Simulation summary

## rock-salt HfC
WC results
remark: without LO-TO splitting
highest-frequency Γ mode without LO–TO splitting: 451 cm⁻¹